interstitial H in a stack of amorphous ZrO2 between TiN(001) electrodes, 1.8 Å from the electrode's outer plane at interface 1, 8.6×10¹³ per cm²
functional: hybrid DFT (HSE06)
remark: one site in one model; the oxide holds a little charge at the Fermi level; only its sign was checked against measurements
shift of the electron barrier (positive if the effective work function rises): -0.14 eV

La on Hf's site in a stack of orthorhombic Hf0.5Zr0.5O2 between W(001) electrodes, 2.4 Å from the electrode's outer plane at interface 1, at a site bonded to 6 O, 7.5×10¹³ per cm²
functional: LAK
remark: one site in one model; includes another atom's leaving its site; only its sign was checked against measurements
shift of the electron barrier (positive if the effective work function rises): 0.05 eV

substitutional Al on the Mo site in the Mo(110)/amorphous Al2O3/Mo(110) stack with 6.2 extra O atoms per nm², 1.0 Å from the electrode's outer plane at interface 1, at a site bonded to 6 Mo + 3 O, 8.9×10¹³ per cm²
functional: hybrid DFT (HSE06)
remark: one site in one model; only its sign was checked against measurements
shift of the electron barrier (positive if the effective work function rises): -0.05 eV

interstitial F in an amorphous SiO2 stack with Mo(110) electrodes on both sides and 1.8 extra O per nm², 1.7 Å from the electrode's outer plane at interface 1, 8.9×10¹³ per cm²
functional: DFT-PBEsol
remark: one site in one model; includes a wider rearrangement of the stack; only its sign was checked against measurements
shift of the electron barrier (positive if the effective work function rises): 0.01 eV